Calculated properties

- CsMnBiCl6 (P312), neutral Cl interstitial, 27-atom cell: HSE06+SOC (remark: doubtful) calculated widest gap near the Fermi level 1.717 eV